At the r2SCAN level, a neutral vacancy on the Ge sublattice (site 2 of 2) in 4H-GeC (supercell size: 32 atoms) shows a computed widest gap near the Fermi level of 0.855 eV and a computed gap between filled and empty levels of 0.000 eV.
According to r2SCAN+D3(BJ), Cl substituting for I in NbSe2IBr (P-1, #2) (1 in every 6 substituted) has a computed widest gap near the Fermi level of 1.184 eV and a computed gap between filled and empty levels of 1.184 eV.
At the HSE06 level, a neutral vacancy on the Cu sublattice in CuIn2Se3Cl (P1, #1) (supercell size: 35 atoms) shows a computed widest gap near the Fermi level of 1.739 eV and a computed gap between filled and empty levels of 0.000 eV.
According to WC, Pb substituting for Si in cubic CaSiO3 perovskite (Pm-3m, #221) (1 in every 8 substituted) has a computed widest gap near the Fermi level of 2.291 eV and a computed gap between filled and empty levels of 2.291 eV.
At the CAM-B3LYP level, Ga3Al4P7 (Imm2, #44) shows a computed widest gap near the Fermi level of 4.944 eV and a computed gap between filled and empty levels of 4.944 eV.
According to HSE06, LiCuAl2Se4 (I-4) has a computed widest gap near the Fermi level of 3.022 eV and a computed gap between filled and empty levels of 3.022 eV.
At the HSE06 level, a neutral vacancy on the O sublattice in La4Cu4O4SSe3 (P4mm, #99) (supercell size: 32 atoms) shows a computed widest gap near the Fermi level of 1.385 eV and a computed gap between filled and empty levels of 1.030 eV.
At the PBEsol level, a neutral Te interstitial in MgCdZn4Te6 (Pmm2, #25) (supercell size: 24 atoms) shows a computed widest gap near the Fermi level of 0.622 eV and a computed gap between filled and empty levels of 0.622 eV.